DFT results

formula & space group & system & functional & result & measured \\
\hline
SnTiPb₂O₆ & P4/mmm, no. 123 & - & DFT-PBE & stiffness matrix element C33 262.4 GPa; stiffness matrix element C44 80.99 GPa; Poisson's ratio (Voigt–Reuss–Hill average) 0.271; aggregate compressional wave velocity V_P 5.560 km s⁻¹; polycrystalline transverse sound velocity 3.117 km s⁻¹; Debye characteristic temperature from elastic data 433.9 K & - \\
GaBP₂ & P3m1, no. 156 & - & DFT-r2SCAN & stiffness matrix element C33 319.6 GPa; stiffness matrix element C44 68.66 GPa; Poisson's ratio (Voigt–Reuss–Hill average) 0.200; empirically predicted hardness H_V 12.80 GPa; aggregate compressional wave velocity V_P 7.769 km s⁻¹; polycrystalline transverse sound velocity 4.757 km s⁻¹ & - \\
zirconium disulphide & P3̄m1, no. 164 & - & PBE+D3(BJ) & stiffness matrix element C33 46.52 GPa; stiffness matrix element C44 12.84 GPa; Poisson's ratio (Voigt–Reuss–Hill average) 0.214 & - \\
BeNaAs & P6₃/mmc, no. 194 & - & DFT-PBE & stiffness matrix element C33 53.68 GPa; stiffness matrix element C44 16.72 GPa; Poisson's ratio (Voigt–Reuss–Hill average) 0.204; aggregate compressional wave velocity V_P 5.352 km s⁻¹; polycrystalline transverse sound velocity 3.264 km s⁻¹; Debye characteristic temperature from elastic data 401.3 K & - \\
GeSc₂Te₄ & R3̄m, no. 166 & - & DFT (LDA) & stiffness matrix element C33 56.87 GPa; stiffness matrix element C44 17.52 GPa & - \\
quartz (silicon(IV) oxide) & P3₂21, no. 154 & - & DFT-PBE & stiffness matrix element C33 88.38 GPa; stiffness matrix element C44 53.43 GPa; aggregate compressional wave velocity V_P 5.948 km s⁻¹; polycrystalline transverse sound velocity 4.128 km s⁻¹; Debye characteristic temperature from elastic data 562.2 K & C33 107 GPa (quartz, single crystal), C44 57.1 GPa (quartz, single crystal, adiabatic), longitudinal speed of sound 6.05 km/s (quartz), transverse speed of sound 3.94 km/s (α-quartz), Debye temperature 602 K (hexagonal, from elastic constants, from elastic data) \\
Au₃CsO₂ & P3̄m1, no. 164 & - & DFT-PBE & stiffness matrix element C33 9.93 GPa; stiffness matrix element C44 1.51 GPa; Poisson's ratio (Voigt–Reuss–Hill average) 0.393; aggregate compressional wave velocity V_P 1.287 km s⁻¹; polycrystalline transverse sound velocity 0.540 km s⁻¹; Debye characteristic temperature from elastic data 59.29 K & - \\
Bi₃Ba₄KO & I4/mcm, no. 140 & - & r²SCAN+D3(BJ)-ATM & stiffness matrix element C33 47.29 GPa; stiffness matrix element C44 19.59 GPa; Poisson's ratio (Voigt–Reuss–Hill average) 0.226; aggregate compressional wave velocity V_P 2.891 km s⁻¹; polycrystalline transverse sound velocity 1.720 km s⁻¹; Debye characteristic temperature from elastic data 169.1 K & - \\
sodium lanthanum titanate & P4/mmm, no. 123 & - & DFT-PBE & stiffness matrix element C33 310.0 GPa; stiffness matrix element C44 81.08 GPa; Poisson's ratio (Voigt–Reuss–Hill average) 0.278; aggregate compressional wave velocity V_P 7.812 km s⁻¹; polycrystalline transverse sound velocity 4.332 km s⁻¹; Debye characteristic temperature from elastic data 628.8 K & - \\
AlSc₂YN₄ & I4/mmm, no. 139 & - & DFT-PBEsol & stiffness matrix element C33 438.2 GPa; stiffness matrix element C44 146.1 GPa; Poisson's ratio (Voigt–Reuss–Hill average) 0.217; aggregate compressional wave velocity V_P 9.040 km s⁻¹; polycrystalline transverse sound velocity 5.436 km s⁻¹; Debye characteristic temperature from elastic data 794.8 K & - \\
GaInS₂ & P6̄m2, no. 187 & on the lattice of InGaSe2 & PBE+D3(BJ) & stiffness matrix element C33 7.18 GPa; stiffness matrix element C44 5.62 GPa; Poisson's ratio (Voigt–Reuss–Hill average) 0.131 & - \\
Sc₃GaN₄ & P4/mmm, no. 123 & - & DFT-PBE & stiffness matrix element C33 345.4 GPa; stiffness matrix element C44 153.4 GPa; Poisson's ratio (Voigt–Reuss–Hill average) 0.211; aggregate compressional wave velocity V_P 8.885 km s⁻¹; polycrystalline transverse sound velocity 5.376 km s⁻¹; Debye characteristic temperature from elastic data 791.1 K & - \\
Sc2Ga2As3N & I4/mmm & - & DFT-PBEsol & stiffness matrix element C33 194.5 GPa; stiffness matrix element C44 37.30 GPa & - \\
AlSc₃N₄ & P4/mmm, no. 123 & - & DFT-r2SCAN & stiffness matrix element C33 418.8 GPa; stiffness matrix element C44 190.8 GPa; Poisson's ratio (Voigt–Reuss–Hill average) 0.189; aggregate compressional wave velocity V_P 10.30 km s⁻¹; polycrystalline transverse sound velocity 6.379 km s⁻¹; Debye characteristic temperature from elastic data 947.7 K & - \\
Mg2AsCl & P3m1 & - & DFT-PBEsol & stiffness matrix element C33 90.44 GPa; stiffness matrix element C44 5.85 GPa & - \\
ReSSe & P6₃mc, no. 186 & - & PBE+D3(BJ) & stiffness matrix element C33 66.98 GPa; stiffness matrix element C44 21.22 GPa & - \\